An In atom (with a share of the trapped electrons; neighbours O at 2.12, 2.13, 2.25, 2.28 and 2.37 Å; nearest metal In at 2.80 Å; 2.38 Å from the defect) at an O vacancy holding one H (charge -1; as H on metal; the missing O was bonded to 2 In and 1 Zn; nearest metals In at 1.4 Å, In at 2.4 Å, Zn at 2.6 Å, Ga at 3.1 Å and In at 3.7 Å) in amorphous InGaZnO₄ with a low mass density of 4.75 g cm⁻³ was studied in r²SCAN (remark: a learned potential made the glass; metals trap two of the electrons, and in HSE06 such forms are almost never as stable as charge +1), where its additional s electron count in the atom's sphere compared with its defect-free value equals 0.07.